Computed values

| compound | space group | case | functional | remark | magnetic moment per atom [μB per atom] |
|---|---|---|---|---|---|
| CoRu2(0001) surface | P-3m1 | 12.6 Å film | MS-B86bl | - | 0.62 |
| PdCrAs(10-10) surface | P-62m | 16.8 Å film | DFT (r2SCAN) | - | 1.11 |
| GdKS2(11-20) surface | R-3m | 8.1 Å film | PBEsol+U | - | 1.75 |
| CuAgSc4 | P4/mmm | - | DFT (r2SCAN) | doubtful | 0.44 |
| V5Pd | C2/m | (100) surface, 4.4 Å film | r2SCAN+D3(BJ) | doubtful | 1.36 |
| SrFe2ZrO6 | Pmn21 | - | hybrid DFT (HSE06) | not the ground state | 1.00 |
| NiPdCo3(11-20) surface | R3m | 7.6 Å film | hybrid DFT (HSE06) | doubtful: the run may have ended in a false, metastable or unconverged electronic or spin state | 1.45 |
| GaAu2Mn(110) surface | Fm-3m | 4.5 Å film | hybrid DFT (HSE06) | - | 1.20 |